Simulation summary

1. tetragonal ScGeSb (P4/nmm): PBEsol calculated band-gap energy 0.00 eV
2. tetragonal Ag₄Cl₃Br (I-42m), uniaxially strained by +1.5% along [001]: HISS calculated band-gap energy 3.22 eV
3. orthorhombic HZO (Pmmn), m/n superlattice, m = 2, n = 2: AK13 calculated band-gap energy 4.69 eV
4. orthorhombic TiRh₅ (Cmmm), uniaxially strained by -2% along [001]: PBEsol calculated band-gap energy 0.00 eV
5. orthorhombic BaLaNi₂Ru₂Ge₄ (C222): AM05 calculated band-gap energy 0.00 eV
6. tetragonal cadmium indium sulfide (I-42m), +4.5% shear, axes [001] and [100]: PBE0+SOC calculated band-gap energy 2.96 eV [observed: unstrained CdIn2S4 (Fd-3m): band gap = 2.28 eV (300 K, indirect, absorption)]
7. cubic Y₂CuAu (Fm-3m), at the lattice parameters of Y₂CuGa: HISS calculated band-gap energy 0.00 eV
8. tetragonal zinc oxide (I4cm), biaxially strained by -4.5% in the (110) plane: PBEsol calculated band-gap energy 0.97 eV [observed: unstrained ZnO (P63mc): band gap = 3.44 eV]